DFT results

[HSE06 (relaxed in HSE06)] substitutional fluorine impurity (F_O) in amorphous In-Ga-Zn-O of composition In:Ga:Zn = 1:1:4, O site with nearest neighbors before doping at 1.91, 1.95, 1.96 Å (Zn) and 2.18 Å (In), E_C − E_F = 0, energies referred to ½F2 and ½O2 (remark: a learned potential made the glass; not checked against measurements; one site in one model): formation energy (charge +1) = -0.91 eV
[B3LYP-D4/C-PCM] first intermediate in the aqueous cleavage of the B-N bond of B(OH)2-NHB(NH2)2 (a cluster model of boron nitride) by water (helped by H3PO4), 3 further explicit waters, etchant at 1 mol/L, associative path; at this point: adduct: B-N distance (bond to the leaving group) = 1.612 Å
[PBEsol on r2SCAN+rVV10 geometries] freestanding (101)-oriented HfO2 thin film 8 cation layers thick, cut from the ferroelectric orthorhombic Pca2_1 phase, P ∥ c, Cl⁻(ads) on the P+ face and H⁺(ads) on the P− face, 1 of each per 36 Å² cell (remark: not checked against measurements): surface energy (mean of both faces, relative to the crystal and free HCl at 0 K) = 1.17 J/m², energy relative to the bulk monoclinic (P21/c) phase and free HCl at 0 K = 393.3 meV per cation, energy of the crystal that it was cut from relative to the bulk monoclinic (P21/c) phase = 60.0 meV per cation, energy change from the bare film (per pair of charges put on the faces, taking up HCl, negative if favorable) = -3.616 eV
[B2GP-PLYP-D3(BJ)//ωB97X-D3(BJ)] gas-phase dissociative ionization e⁻ + Mg(OH)(OtBu) → Mg(OH)⁺ + OtBu + 2 e⁻ (remark: not checked against measurements): thermochemical threshold energy at 0 K = 11.63 eV
[r2SCAN] Si-terminated fluorite CoSi2(111) / Si-terminated fluorite NiSi2(111) junction, ordered bottom → top, strained ≤0.7%, close-packed directions in parallel (remark: this method missed its lab check; an idealized interface): work of adhesion (between the lower CoSi2 and the upper NiSi2) = 3.03 J/m²
[r2SCAN-D4//ωB97X-D3(BJ)] the gas-phase ion-pair formation e⁻ + SnBr3I → SnBr2I⁺ + Br⁻ + e⁻ (remark: not checked against measurements): thermochemical threshold energy at 0 K = 7.66 eV
[r2SCAN+rVV10] GeH4 on pristine TiN(111) with an outermost Ti layer, coverage 1.08 per nm², reacted: split into GeH (on Ti) and 3 × H (on Ti), 3 Ge-H bonds opened (remark: may include a change of the slab's magnetic state; the slab's magnetism is unchecked; the slab's magnetism is probably much exaggerated): shortest bond from adsorbate Ge to surface Ti = 2.58 Å, shortest bond from adsorbate H to surface Ti = 1.97 Å
[HISS] 4H-CSi, O_C–v_Si pair, at the h site of C and the k site of Si, spin moment 1 μB in charge state -1 and 0 μB in charge state -2: mass-weighted displacement ΔQ between the charge states (-1/-2) = 0.80 amu^½ Å, largest displacement of an atom between the charge states (-1/-2) = 0.08 Å